First-principles data

| Compound | Case | Functional | Remark | Joint adsorption energy of both molecules prior to reaction, with negative values for bound states [eV] |
|---|---|---|---|---|
| hydroxylated α-cristobalite SiO2(101) with 4.9 single silanols per nm² | etch step (*O)3SiF + HF(g) + NH3(g) → (*O)2SiF2 + *OH + NH3(g) (HF breaking the Si-O back bond, with NH3 as the proton's relay), 1.63 nm² cell | r²SCAN+rVV10 | not checked against measurements; a proton is already shared or passed in the adsorbed state | -1.67 |